{"formula": "luzonite Ga3AlAs4", "sg": "P-43m", "case": "Au on Al's site, an ordered alloy", "xc": "DD-RSH-CAM", "remark": "a lower state may be missing", "highest stable charge [e]": 0.00}
{"formula": "orthorhombic ZnMgO2", "sg": "Pmc21", "case": "point defect F_{i}, an ordered alloy", "xc": "DFT-HSE06", "remark": "a lower state may be missing; the guest may have taken a host atom's site; this method missed its lab check", "highest stable charge [e]": 1}
{"formula": "MgAl2O4 spinel", "sg": "Fd-3m", "case": "Gd on Al's site", "xc": "r2SCAN with HSE06 band edges", "highest stable charge [e]": 1, "lowest stable charge [e]": 0.00}
{"formula": "cubic Al3InAs4", "sg": "P-43m", "case": "point defect Na_{i}, an ordered alloy", "xc": "DD-RSH-CAM", "remark": "a lower state may be missing; this method missed its lab check", "highest stable charge [e]": 1, "lowest stable charge [e]": 0.00}
{"formula": "ZrHfO4", "sg": "Cmmm", "case": "point defect Re_{Zr}", "xc": "DD-RSH-CAM", "highest stable charge [e]": 3}